Calculated properties

rMS-RPBEl run on Zn2OS (I-42d) finished: electron effective mass = 0.16 m_e